Calculated properties

HSE06 on r²SCAN geometries run on low-density amorphous InGaZnO4 (5.24 g/cm³), O atom (bonded to 2 In and 1 Ga; 1.94 Å from the defect) at an O vacancy (charge +2; the missing O was bonded to 1 In and 2 Ga; nearest metals Ga at 1.9 Å, Ga at 2.0 Å, In at 2.6 Å, In at 3.0 Å and Zn at 3.5 Å) (remark: such values missed their lab check; a learned potential made the glass) finished: oxygen-17 quadrupolar coupling C_Q = 5.90 MHz